According to r²SCAN, Sn on the Ti site at the (131) twin boundary in C54 TiSi$_2$ (Ti replaced by the solute 2.6 Å from the plane of the boundary, one solute every 0.73 nm², axes a, b, c in order of increasing length) (remark: not checked against measurements) has a ΔE$_{seg}$ from a substitutional site in bulk TiSi$_2$ (negative = attractive) of 0.25 eV. According to RPBE, Ru in place of Si at the coincidence-lattice heterointerface of C54 TiSi$_2$(001) and Si-terminated 3C-SiC(111) (1 solute atom/0.59 nm², supercell matching 3:7 surface cells, rotation θ = 10.7°, ε(SiC) = 1.6%, 1%, with a < b < c) (remark: not checked against measurements; an idealized interface, with no sites tried inside the SiC) has a solute binding energy at the most stable site relative to a substitutional site in bulk TiSi$_2$, negative if bound of -3.10 eV.